1. the reaction HCOOH* → HCOO* + H* on Ir(111) precovered with 7.8 CO per nm², 1.03 nm² cell: RPBE//rev-vdW-DF2 (remark: the layer rearranges into a higher form than its reference, and a lower one may exist) activation barrier for the back reaction starting from separately adsorbed products 0.80 eV, change in apparent activation energy relative to the clean surface, both measured from the gas phase 0.82 eV
2. the gas-phase ligand exchange InF3 + SiCl4 → InClF2 + SiCl3F: PBE0-D3(BJ)//ωB97X-D3(BJ) (remark: not checked against measurements; part of the path wasn't followed, so the barrier may be higher) H(TS) − ΣH(isolated reactants) at 298 K for the singlet path -22.0 kJ/mol
3. amorphous In-Ga-O with In:Ga = 1:1, O atom (bonded to 2 In and 2 Ga; 2.72 Å from the defect) at interstitial H (charge -1; as a hydroxyl; nearest metals Ga at 2.3 Å, Ga at 2.6 Å, In at 2.6 Å, Ga at 2.7 Å and In at 2.7 Å): r2SCAN (remark: such values missed their lab check; a learned potential made the glass; metals trap two of the electrons, and in HSE06 such forms are almost never as stable as charge +1; includes a lasting rearrangement of the glass) ¹⁷O C_Q 3.17 MHz, EFG asymmetry parameter η 0.36
4. sphalerite zinc telluride, N_Te defect, charge state -1, free-carrier scattering neglected, defect concentration 1 × 10²⁰ cm⁻³: PBEsol (partly with r²SCAN force constants) + T-matrix and Boltzmann transport (remark: the same calculation in r2SCAN missed its lab check on dopants that give free carriers) LTC at room temperature with the defect modelled solely by its mass difference ΔM 17.1 W m-1 K-1
5. bond scission in SiF2* yielding SiF* + F* on Si-terminated HfSi(210) (axes chosen so that b < c < a): harmonic transition-state theory on rev-vdW-DF2 (remark: this method missed its lab check on barriers) log10 of the forward rate constant in s⁻¹ at 200 °C 10.1, log10 of the forward rate constant in s⁻¹ at 300 °C 10.6, log10 of the forward rate constant in s⁻¹ at 400 °C 10.9, log10 of the reverse rate constant in s⁻¹ at 300 °C, per site at unit coverages 10.1, log10 of the reactive sticking coefficient at 300 °C 0.0
6. β-trisilicon tetranitride, (C_Si + Hf_Si) complex, spin-1/2 center with charge +1 and roughly C1 symmetry: r²SCAN on HSE06 geometries total carbon spin population 0.00 electrons, total hafnium spin population 0.00 electrons, total nitrogen spin population 0.99 electrons, total silicon spin population 0.01 electrons
7. gas-phase reaction [ZnMe(OEt)]2 → 2 ZnMe(OEt): ωB97M-V//PBE0-D3(BJ) (remark: not checked against measurements) ΔG_rxn at 700 K and 1 bar 27 kJ/mol
8. underdense amorphous InGaZnO4 of density 5.53 g/cm³, O atom (neighbours Zn at 1.96 Å (which has 4 O), In at 2.05 Å (6 O), In at 2.07 Å (6 O)), pristine, quenched model 8, 1 eV broadening, energies calibrated against the measured ZnO peak: r²SCAN with half a core hole (remark: such values missed their lab check; a learned potential made the glass) X-ray absorption onset E_onset at the O K edge (0.25 Mb criterion) 531.15 eV, centroid energy of the O K-edge absorption spectrum between 528 and 548 eV 538.44 eV, location of the 1st of 3 maxima in the O K-edge absorption cross-section 533.7 eV, energy of the 2nd of 3 maxima in the oxygen K-edge X-ray absorption spectrum 538.0 eV, E_peak (O K-edge absorption, peak 3 of 3) 540.4 eV
9. hafnium diboride [P6/mmm, hexagonal], diffusion of interstitial Cr: RPBE on r²SCAN geometries (remark: not checked against measurements; may not be converged with the cell's size) solution energy at the highest saddle point, relative to bulk Cr 11.35 eV
10. ordered Mg0.125Zn0.875Se [F-43m, cubic], Cu_Zn defect, ordered compound, not a random alloy, Wyckoff site 4b, 4 × Se at d_avg = 2.47 Å: HSE06 (remark: a further charge may be stable; this method missed its lab check) highest stable charge state 0.00 e, minimum stable charge q_min -1 e
11. beta-gallium sesquioxide [C2/m, monoclinic], (Li_Ga + Ti_Ga) complex, charge +1, spin 1, on the Ga site with 4 O at a mean 1.84 Å and the Ga site with 6 O at a mean 2.00 Å, about C1 symmetry, nucleus: Ti with 6 O at 1.75 to 2.21 Å, part of the defect, 4.55 Å from the atom with the most spin: HSE06 (remark: not checked against measurements; the sign means little, as η is near 1) ⁴⁷Ti QCC 29.3 MHz, EFG asymmetry parameter η 1
12. Al(CH3CH(CH2)CH3)2(Me-amd) adsorbed on Al-terminated Ni2Al3(10-11), Me-amd: N,N'-dimethylacetamidinate: rev-vdW-DF2 ΔE_ZPE,ads 0.02 eV, net adsorbate charge (Bader partitioning of the electron density) -1.71 e, adsorption-induced work function change at a coverage of one adsorbate per 1.93 nm² -0.19 eV, highest harmonic vibrational frequency of the adsorbate 3013 1/cm